When a C atom (in C5H5Ni; bonded to H, 2 C and Ni; one of 2 alike) of the adsorbed product of the step N-H* + NiCp2 → N-Ni(C5H5)* + CpH on β-Si3N4(0001) with 6.0 NH2 and 6.0 NH per nm² (coverage 0.67 per nm²) is calculated with HSE06 ΔSCF on r2SCAN+rVV10 geometries (remark: not checked against measurements; the product may have lower forms), the core-level C 1s binding-energy shift (relative to C bonded to 4 H in gaseous CH4) is -3.37 eV.

We ran r2SCAN+rVV10 on a Co atom (bonded to 3 C and H, and to N of the surface) of intact adsorbed CoCp(CO)2 on bare TiN(100) surface (coverage 0.86 per nm²) (remark: partly dissociated, with a bond stretched by over 18%) and found that its shortest bond length Co-C is 1.73 Å, its longest bond length Co-C is 2.28 Å, its bond length Co-H is 1.80 Å, its bond length Co-N (to the surface) is 1.93 Å and its height above the adsorbate-free surface's top heavy atom is 1.8 Å.

We ran PBEsol on r2SCAN geometries on Sb substituted at the Ru position in non-crystalline Ru$_{50}$Ta$_{50}$ (mean over sites) (remark: not checked against measurements; a learned potential made the glass; only 1 site gave a value; sites were chosen for an easy hop of the host's atom) and found that its binding energy to a neighbouring Ru vacancy (positive if they attract) is 0.49 eV and its barrier to hop into a neighbouring Ru vacancy is 0.79 eV.

We ran r2SCAN on B on Si's site with added H near the interface of SiO2 on Si0.75Ge0.25(001) strained to Si (3.5 Å into the Si0.75Ge0.25 from interface 1) (remark: one site in one model; one charge is only metastable; the same calculation in HSE06 missed its lab check) and found that its transition level above valence band of Si0.75Ge0.25 (0/-1) is 0.76 eV.

We ran RPBE on a 5-atom Sn cluster on bare CoSi2(111), ending in a Si-Co-Si trilayer (lowest form found, unreacted with the surface) (remark: the same calculation in r2SCAN+rVV10 missed its lab check; a larger cell may hold a lower, longer shape) and found that its binding energy per atom against isolated adatoms (positive if bound) is -0.48 eV, its energy to detach one atom as an isolated adatom is -0.24 eV, its binding energy per atom against free atoms (positive if bound) is 3.38 eV and its energy to split into adsorbed clusters of 3 and 2 atoms is 0.56 eV.

We ran r2SCAN+rVV10 on O$_3$ on GaN(0001) covered by F at three-quarters of a monolayer, counted per top Ga atom (coverage 0.95 per nm², intact) (remark: the gap nearly closes, so it's sensitive to the cell and method; the slab has an unscreened polarization field; a bond of the surface opens) and found that its shortest bond from adsorbate O to surface Ga is 2.00 Å and its largest change in O-O bond length on adsorption is 0.117 Å.

When a complex of a substitutional In atom and a substitutional Au atom in diamond cubic silicon (Fd$\bar{3}$m, cubic) (charge +1, spin 1/2, about Cs symmetry, nucleus: Au with 3 Si at 2.40 to 2.43 Å and 1 In at 2.73 Å, part of the defect, 2.4 Å from the atom with the most spin) is calculated with HSE06 (remark: transition-metal guests' couplings missed their lab check), the principal ¹⁹⁷Au hyperfine value (smallest in size) is -6.73 MHz, the principal ¹⁹⁷Au hyperfine value (middle in size) is -51.1 MHz, the principal ¹⁹⁷Au hyperfine value (largest in size) is -58.7 MHz and the core-polarization part of the isotropic ¹⁹⁷Au hyperfine coupling is -1.28 MHz.

When 3-layer GaSe in γ-type (AbbA BccB CaaC) stacking (sites lettered from the bottom, anions in capitals) is calculated with rev-vdW-DF2 (remark: not checked against measurements; sensitive to the choice of valence shells), the interlayer binding energy (per interface) is 15.63 meV/Å².

When an O atom (bonded to 2 Ga and 2 Zn; 3.03 Å from the defect) at an O vacancy (charge +2; the missing O was bonded to 1 Ga and 2 Zn; nearest metals Zn at 2.5 Å, Zn at 2.5 Å, Ga at 2.8 Å, Ga at 3.1 Å and Ga at 3.4 Å) in a-GaZnO (Ga:Zn = 1:1) is calculated with HSE06 on r2SCAN geometries (remark: such values missed their lab check; a learned potential made the glass; includes a lasting rearrangement of the glass), the quadrupole coupling C_Q of ¹⁷O is 3.38 MHz.

We ran r2SCAN+rVV10 on the band of the Mo-F stretch of F bonded to Mo and W (one mode per cell) at the reacting site before the step WF4* → WF3* + F* (earlier: WF6 dissociates at its bond to F, then the fragment gives F to the face) on adsorbate-free Mo(110) (1.1 nm² cell) (remark: not checked against measurements) and found that its infrared intensity (per cell, field normal to the surface) is 2.2 km/mol.

When P incorporated on the Si sublattice in zirconium silicate (I4$_1$/amd, tetragonal) (charge 0, spin 1/2, about Cs symmetry) is calculated with DD-PBE0 on HSE06 geometries (remark: this charge is never the stable one), the net spin on all the O atoms is 0.22 electrons, the net spin on all the P atoms is 0.01 electrons, the net spin on all the Si atoms is 0.02 electrons and the net spin on all the Zr atoms is 0.76 electrons.

When a surface Ge atom (bonded to 3 Ge, and to I of the adsorbate; 1.7 Å below the adsorbate-free surface's top heavy atom) beside reacted SiH2I2 (split into H3IO2Si (with H2O2 from the slab, with no bond to the surface), H (on Ge) and I (on Ge)) on dimerized Ge(100) (2×1) fully covered by OH/H pairs, one per dimer, with the OH groups in line along one side of the row (coverage 0.78 per nm²) is calculated with HSE06 ΔSCF on r2SCAN+rVV10 geometries (remark: its lab check passed, but had no case like this; a 3p hole stands in for the 3d one; other products may be lower), the core-level Ge 3d5/2 binding energy (from the vacuum level of the adsorbate-free surface, calibrated to one measured line) is 34.47 eV and the core-level Ge 3d5/2 binding-energy shift (relative to the substrate's own line) is 0.51 eV.